Simulation summary

Crystal & Symmetry & Case & Functional & Mean lattice thermal conductivity at 600 K by the Boltzmann equation in r2SCAN, with one element's mass changed [W/(m K)] & Lattice thermal conductivity in its best direction at 600 K by the Boltzmann equation in r2SCAN, with one element's mass changed [W/(m K)] & Lattice thermal conductivity in its worst direction at 600 K by the Boltzmann equation in r2SCAN, with one element's mass changed [W/(m K)] & Ratio of the best direction's lattice thermal conductivity to the worst's at 600 K by the Boltzmann equation in r2SCAN, with one element's mass changed & Mean lattice thermal conductivity with one isotope of each element at 600 K by the Boltzmann equation in r2SCAN, with one element's mass changed [W/(m K)] & Mean width of the phonons, as a share of their frequency, at 600 K by the Boltzmann equation in r2SCAN, with one element's mass changed [%] \\
\hline
Al6Ba6Ca2O18Sr & R-3m & temperature: 600, mass of: Ca, mass: 173.0 & Boltzmann equation in r2SCAN, with Ca's mass set to 173 & 1.08 & 1.14 & 0.95 & 1.20 & 1.08 & 7.60 \\